Crystal & Space group & System & Theory & Remark & Cell spin magnetic moment [μB] & Maximum site-projected spin moment [μB] \\
\hline
GaSBr & - & As replacing S in a sheet, 12.5% As & DFT-HSE06 & doubtful & 0.500 & 0.120 \\
TbYGa4 & P6/mmm, No. 191 & neutral Y-on-Tb antisite defect, 24-atom cell & DFT-PBEsol & - & 17.69 & 5.899 \\
AlPS4 & P222 & Br substituting for S (site 2 of 2), 1 in 16 & PBE+D3(BJ) & - & 1 & 0.230 \\
Li2HfWO6 & R3, No. 146 & neutral W-on-Li antisite defect (3-fold site), 40-atom cell & DFT-PBE & - & 1 & 0.444 \\
GaB3P4 & P-43m, No. 215 & neutral P vacancy, 32-atom cell & DFT-PBE & doubtful: the moment doesn't fit the electron count, so bands are partly filled on this k-mesh & 0.889 & 0.093 \\
AlGaP2 & P-4m2, No. 115 & Fe replacing Al, 25% Fe & DFT (LDA) & doubtful: the moment doesn't fit the electron count, so bands are partly filled on this k-mesh & 0.568 & 0.438 \\
Mg4HfTiO8 & C2/m, No. 12 & neutral H at an interstitial site, 28-atom cell & DFT-r2SCAN & doubtful & 1 & 0.341 \\
InGaN2 & Cm, No. 8 & C replacing N (site 6 of 6), 1 in 18 & DFT-r2SCAN & - & 1 & 0.366 \\
HfSe2 & P-3m1 & As substituting for Se, under -0.5% of biaxial strain in the (0001) plane, 1 in 18 & DFT-PBEsol & doubtful & 0.001 & 0.000 \\
MgZnO2 & P3m1, No. 156 & Cu replacing Zn (site 1 of 2), 12.5% Cu & DFT-PBEsol & - & 0.998 & 0.567 \\
Na2Li2Ba3SrH12 & P-4m2, No. 115 & neutral Ba-on-Na antisite defect, 40-atom cell & DFT-PBE & doubtful: the moment doesn't fit the electron count, so bands are partly filled on this k-mesh & 0.821 & 0.115 \\
BaCdPF & P4/nmm & neutral Cd vacancy, 32-atom cell & PBE+D3(BJ) & doubtful: the moment doesn't fit the electron count, so bands are partly filled on this k-mesh & 0.659 & 0.088 \\